Simulation summary

crystal  symmetry  system  theory  remark  surface energy [J/m2]
Ni4Zn  R-3m  (10-11) surface plane, film thickness 6.5 Å  HSE  doubtful: it includes the strain energy of another functional's geometry  1.5
MgRuAs  P-62m  (10-10) surface, 11.6 Å film  GGA-PBEsol  -  1.5
ScNi2P2  I4/mmm  (100) surface plane, film thickness 7.4 Å  vdW-DF  doubtful: it includes the strain energy of another functional's geometry  1.5
Mg3La3PdIn2  P-62m  (10-10) surface plane, film thickness 6.6 Å  r²SCAN+SOC  doubtful: it includes the strain energy of another functional's geometry  1.0